First-principles data

With PBE0-D3(BJ), we obtain for the gas-phase reaction GaH2Me → GaH2 + Me a reactant Ga-C distance to the leaving group of 1.954 angstrom, a total bond order to the leaving ligand (Wiberg-Mayer analysis) of 0.92, a relaxed bond stiffness (inverse compliance) of the bond being cleaved of 236 N/m, a Q_Bader(L), L = leaving ligand, reactant geometry of -0.41 e and an electronic dissociation energy to frozen fragments of 360 kJ/mol.
With PBE0-D3(BJ), we obtain for the gas-phase reaction Ga(dmp)3 → Ga(dmp)2 + dmp (dmp: 3-dimethylaminopropyl) a reactant Ga-C distance to the leaving group of 1.996 angstrom, a reactant Ga-N distance to the leaving group of 4.819 angstrom, a total bond order to the leaving ligand (Wiberg-Mayer analysis) of 0.82, a relaxed bond stiffness (inverse compliance) of the bond being cleaved of 202 N/m, a Q_Bader(L), L = leaving ligand, reactant geometry of -0.48 e and an electronic dissociation energy to frozen fragments of 361 kJ/mol.
Calculations on the gas-phase reaction GaMeCl2 → GaCl2 + Me with PBE0-D3(BJ) yield a reactant Ga-C distance to the leaving group of 1.930 angstrom, a total bond order to the leaving ligand (Wiberg-Mayer analysis) of 0.90, a relaxed bond stiffness (inverse compliance) of the bond being cleaved of 253 N/m, a Q_Bader(L), L = leaving ligand, reactant geometry of -0.30 e and an electronic dissociation energy to frozen fragments of 351 kJ/mol.
Calculations on the gas-phase reaction GaMe(NMe2)2 → Ga(NMe2)2 + Me with PBE0-D3(BJ) yield a reactant Ga-C distance to the leaving group of 1.949 angstrom, a total bond order to the leaving ligand (Wiberg-Mayer analysis) of 0.90, a relaxed bond stiffness (inverse compliance) of the bond being cleaved of 240 N/m, a Q_Bader(L), L = leaving ligand, reactant geometry of -0.40 e and an electronic dissociation energy to frozen fragments of 368 kJ/mol.
Calculations on the gas-phase reaction Ga(nPr)Cl2 → GaCl2 + nPr with PBE0-D3(BJ) yield a reactant Ga-C distance to the leaving group of 1.945 angstrom, a total bond order to the leaving ligand (Wiberg-Mayer analysis) of 0.88, a relaxed bond stiffness (inverse compliance) of the bond being cleaved of 234 N/m, a Q_Bader(L), L = leaving ligand, reactant geometry of -0.27 e and an electronic dissociation energy to frozen fragments of 334 kJ/mol.
With PBE0-D3(BJ), we obtain for the gas-phase reaction Ga(iPr)3 → Ga(iPr)2 + iPr a reactant Ga-C distance to the leaving group of 1.987 angstrom, a total bond order to the leaving ligand (Wiberg-Mayer analysis) of 0.83, a relaxed bond stiffness (inverse compliance) of the bond being cleaved of 206 N/m, a Q_Bader(L), L = leaving ligand, reactant geometry of -0.42 e and an electronic dissociation energy to frozen fragments of 309 kJ/mol.
With PBE0-D3(BJ), we obtain for the gas-phase reaction GaMe2(CH2Ph) → GaMe2 + CH2Ph a reactant Ga-C distance to the leaving group of 1.989 angstrom, a total bond order to the leaving ligand (Wiberg-Mayer analysis) of 0.78, a relaxed bond stiffness (inverse compliance) of the bond being cleaved of 206 N/m, a Q_Bader(L), L = leaving ligand, reactant geometry of -0.46 e and an electronic dissociation energy to frozen fragments of 314 kJ/mol.
Calculations on the gas-phase reaction Ga(CF3)3 → Ga(CF3)2 + CF3 with PBE0-D3(BJ) yield a reactant Ga-C distance to the leaving group of 2.017 angstrom, a total bond order to the leaving ligand (Wiberg-Mayer analysis) of 0.79, a relaxed bond stiffness (inverse compliance) of the bond being cleaved of 205 N/m, a Q_Bader(L), L = leaving ligand, reactant geometry of -0.46 e and an electronic dissociation energy to frozen fragments of 297 kJ/mol.